With r2SCAN+rVV10 with HSE06 band edges, we obtain for a film of InGaAs2(112) [zincblende (110)] on Tm2O3(110) (remark: 4f levels left out) a VBO (InGaAs2 relative to Tm2O3) of 2.68 eV and a CBO (InGaAs2 relative to Tm2O3) of -2.41 eV.
With r2SCAN+rVV10 with HSE06 band edges, we obtain for Fd-3m Ge(110) on Fm-3m NaCl(100), fit 2 a VBO (Ge relative to NaCl) of 3.08 eV and a CBO (Ge relative to NaCl) of -2.93 eV.
Calculations on a film of Rb2Se(111) on Li2Se(111) with r2SCAN+rVV10 with HSE06 band edges yield a VBO (Rb2Se relative to Li2Se) of 0.427 eV and a CBO (Rb2Se relative to Li2Se) of -0.618 eV.
Calculations on I4/mmm OsAl2(001) on I-42d CuInS2(110) with r2SCAN+rVV10 with HSE06 band edges yield a VBO (OsAl2 relative to CuInS2) of 0.570 eV and a CBO (OsAl2 relative to CuInS2) of 0.416 eV.
Calculations on a film of rhombohedral Ga2O3(0001) on Mg4Nb2O9(0001) with r2SCAN+rVV10 with HSE06 band edges yield a VBO (Ga2O3 relative to Mg4Nb2O9) of 0.406 eV and a CBO (Ga2O3 relative to Mg4Nb2O9) of -0.206 eV.
Calculations on P42/nmc HfO2(101) on 6H SiC(0001)B with r2SCAN+rVV10 with HSE06 band edges yield a VBO (HfO2 relative to SiC) of -1.99 eV and a CBO (HfO2 relative to SiC) of 1.40 eV.
With r2SCAN+rVV10 with HSE06 band edges, we obtain for a film of Sr3P2O8(0001) on hexagonal MoTe2(0001) a VBO (Sr3P2O8 relative to MoTe2) of -0.681 eV and a CBO (Sr3P2O8 relative to MoTe2) of 5.64 eV.
With r2SCAN+rVV10 with HSE06 band edges, we obtain for a film of AlSb(110) on CdF2(110) a VBO (AlSb relative to CdF2) of 5.20 eV and a CBO (AlSb relative to CdF2) of 1.53 eV.